Simulation summary

1. bare Cu(111) surface, Br atom (in BrH2Si; bonded to Si, and to Cu of the surface) of reacted SiH2Br2 (split into BrH2Si (on Cu) and Br (on Cu)), coverage 1.14 per nm²: PBEsol ΔSCF on r2SCAN+rVV10 geometries (remark: not checked against measurements; other products may be lower) core-level Br 3d5/2 binding-energy shift (relative to Br bonded to Si in gaseous SiH2Br2, after adding the adsorbate-free surface's work function) -2.44 eV
2. fluorinated monoclinic HfO2(001), with 7.6 bridging F per nm², Br atom (bonded to H, and to Hf of the surface) of intact adsorbed HBr, coverage 0.95 per nm²: HSE06 ΔSCF on r2SCAN+rVV10 geometries (remark: not checked against measurements; one of several forms of this termination; the surface is metastable, as it has a lower form; at best metastable, as a reacted form is lower) core-level Br 3d5/2 binding-energy shift (relative to Br bonded to H in gaseous HBr) -0.34 eV
3. bare NiSi(010), in the setting Pnma, whose b is the shortest axis, Br atom (in Br3Ti; bonded to Ti, and to Si of the surface) of reacted TiBr4 (split into Br3Ti (on Ni and Si) and Br (on Si)), coverage 0.89 per nm²: PBEsol ΔSCF on r2SCAN+rVV10 geometries (remark: not checked against measurements; the thin slab distorts; the surface is metastable, as it has a lower form; other products may be lower) core-level Br 3d5/2 binding-energy shift (relative to Br bonded to Ti in gaseous TiBr4, after adding the adsorbate-free surface's work function) -2.11 eV
4. anatase TiO$_{2}$(001) hydroxylated to 4.7 terminal OH groups/nm², Br atom (in Br2HOTi; bonded to Ti; one of 2 alike) of the adsorbed product of the step O-TiBr3* + H2O → O-TiBr2(OH)* + HBr (earlier: TiBr4 binds at O-H and loses Br as HBr), coverage 0.78 per nm²: HSE06 ΔSCF on r2SCAN+rVV10 geometries (remark: not checked against measurements; the real surface's full reconstruction is left out; the product may have lower forms) core-level Br 3d5/2 binding-energy shift (relative to Br bonded to Ti in gaseous TiBr4) -1.73 eV
5. clean β-Ga$_{2}$O$_{3}$(010) surface, Br atom (bonded to 2 Ga of the surface) of reacted HBr (split into Br (on Ga) and H (on O)), coverage 0.73 per nm²: PBEsol ΔSCF on r2SCAN+rVV10 geometries (remark: not checked against measurements; the surface is metastable, as it has a lower form; other products may be lower) core-level Br 3d5/2 binding-energy shift (relative to Br bonded to H in gaseous HBr) -1.63 eV
6. monoclinic ZrO$_{2}$($\bar{1}$11) hydroxylated to 4.5 bridged OH groups/nm², Br atom (in Br3Zr; bonded to Zr, and to Zr of the surface; accepting an H bond from O) of the adsorbed product of the step O-H* + ZrBr4 → O-ZrBr3* + HBr, coverage 0.75 per nm²: HSE06 ΔSCF on r2SCAN+rVV10 geometries (remark: not checked against measurements; the product may have lower forms) core-level Br 3d5/2 binding-energy shift (relative to Br bonded to Zr in gaseous ZrBr4) -2.47 eV
7. bare Rh(111), Br atom (bonded to Ti, and to 3 Rh of the surface) of intact adsorbed TiBr4, coverage 1.01 per nm²: PBEsol ΔSCF on r2SCAN+rVV10 geometries (remark: not checked against measurements; partly dissociated, with a bond stretched by over 18%) core-level Br 3d5/2 binding-energy shift (relative to Br bonded to Ti in gaseous TiBr4, after adding the adsorbate-free surface's work function) -1.71 eV
8. amorphous Si3N4 with 4.3 F and 4.3 NH per nm², Br atom (no bond to the surface; accepting 2 H bonds from N) of reacted HBr (split into Br (with no bond to the surface) and H (on N)), coverage 0.86 per nm²: r2SCAN ΔSCF on r2SCAN+rVV10 geometries (remark: not checked against measurements; one small patch, and a learned potential made the glass; the surface is metastable, as it has a lower form; other products may be lower) core-level Br 3d5/2 binding-energy shift (relative to Br bonded to H in gaseous HBr) -5.37 eV, initial-state part of the Br 3d5/2 shift (relative to Br bonded to H in gaseous HBr) -3.24 eV, final-state (screening) part of the Br 3d5/2 shift (relative to Br bonded to H in gaseous HBr) -2.13 eV